DFT results

Q: What does r2SCAN+rVV10 give for a surface O atom (bonded to 3 Zr, and to Zr of the adsorbate; 1.0 Å below the adsorbate-free surface's top heavy atom) beside the adsorbed product of the step O-Zr(C5H5)(NMe2)2* → O-ZrH(C5H5)(NMe2)* + MeN=CH2 (earlier: ZrCp(NMe2)3 binds at O-H and loses NMe2 as HNMe2) on hydroxylated monoclinic ZrO2(-111), with 4.5 bridging OH per nm² (coverage 0.75 per nm²) (remark: the product may have lower forms)?
A: The shortest O-Zr bond distance is 2.19 Å, the longest O-Zr bond distance is 2.35 Å and the interatomic distance of the O-Zr bond (substrate to adsorbate) is 2.14 Å.